## elemental silicon (Si), C interstitial defect next to substitutional Au (Cᵢ–Au(Si)), Cs geometry, charge q = -2
HSE06 at r²SCAN's lattice results
average distance between the defect C and its 3 neighbouring Si atoms in a supercell of 64 lattice sites sampled at a single k-point: 1.830 Å